Calculated properties

A lithium atom occupying a silver lattice site (next to 8 Ag and 4 Au) in Au2Ag3 (space group I4/mmm, #139) (1 in 15) was studied in DFT-HSE06, where its density of states within about 0.4 eV of the Fermi level equals 0.217 states/eV per atom. Within DFT-r2SCAN, a neutral iridium-site vacancy in Cr2Ir (space group Fd-3m, #227) (24-atom cell) is found to have a density of states within about 0.4 eV of the Fermi level of 0.757 states/eV per atom. Within DFT-r2SCAN, a neutral Zn vacancy in Mg6ZnGa (space group Amm2) (32-atom cell) is found to have a density of states within about 0.4 eV of the Fermi level of 0.346 states/eV per atom. Neutral interstitial hydrogen in Ga5AlSn (space group P4/mmm, #123) (28-atom cell) was studied in DFT-r2SCAN, where its density of states within about 0.4 eV of the Fermi level equals 0.342 states/eV per atom. Within DFT-HSE06, neutral bismuth on the lanthanum site (site 4 of 5) in MgLa14Bi (space group P4/mmm, #123) (32-atom cell) is found to have a density of states within about 0.4 eV of the Fermi level of 1.092 states/eV per atom. Within vdW-DF3-opt2, neutral titanium on the silicon site (3-fold site) in ScCoTiSi2 (space group C2/m, #12) (30-atom cell) is found to have a density of states within about 0.4 eV of the Fermi level of 0.720 states/eV per atom. Within DFT-HSE06, NbPtSi (space group Pnma, #62) is found to have a density of states within about 0.4 eV of the Fermi level of 0.417 states/eV per atom. Within DFT-r2SCAN, a neutral palladium-site vacancy in IrPd2Te6 (space group P-31m, #162) (27-atom cell) is found to have a density of states within about 0.4 eV of the Fermi level of 0.372 states/eV per atom. Within r2SCAN+rVV10, a zinc atom occupying an iron lattice site (site 4 of 5) in Fe5Co3B4 (space group Cm, #8) (1 in 15) is found to have a density of states within about 0.4 eV of the Fermi level of 0.501 states/eV per atom, a spin polarisation near the Fermi level of -50.83 %, a net spin moment of the cell of 44.03 μB and a largest spin moment on one atom of 2.674 μB. Within DFT-HSE06, a neutral scandium-site vacancy in Li2ScMnSe4 (space group P2/m, #10) (32-atom cell) is found to have a density of states within about 0.4 eV of the Fermi level of 0.269 states/eV per atom, a spin polarisation near the Fermi level of 77.73 %, a net spin moment of the cell of 13 μB and a largest spin moment on one atom of 4.096 μB. A neutral Sb interstitial in LaYAsSb (space group R3m) (28-atom cell) was studied in DFT-r2SCAN, where its density of states within about 0.4 eV of the Fermi level equals 0.226 states/eV per atom. Within HSE12, a neutral calcium-site vacancy (next to 6 Ge) in CaInGe (space group P6_3/mmc, #194) (36-atom cell) is found to have a density of states within about 0.4 eV of the Fermi level of 0.117 states/eV per atom. A silicon atom occupying an aluminum lattice site in RhGa4Al (space group I4/mcm, #140) (1 in 4) was studied in DFT-HSE06 (remark: doubtful), where its density of states within about 0.4 eV of the Fermi level equals 0.246 states/eV per atom. A neutral Zn-on-Te antisite in Y6ZnTe2 (space group P-62m) (27-atom cell) was studied in r2SCAN+SOC, where its density of states within about 0.4 eV of the Fermi level equals 1.193 states/eV per atom. A platinum atom occupying an iridium lattice site (site 2 of 3) in Ru3Ir (space group P3m1, #156) (11.1% Pt) was studied in DFT-r2SCAN (remark: doubtful: the k-mesh, or the interpolation on it, may be too coarse), where its density of states within about 0.4 eV of the Fermi level equals 0.816 states/eV per atom. A neutral germanium-site vacancy in Ni4AlGe (space group Pmc2_1, #26) (24-atom cell) was studied in DFT-HSE06, where its density of states within about 0.4 eV of the Fermi level equals 0.403 states/eV per atom.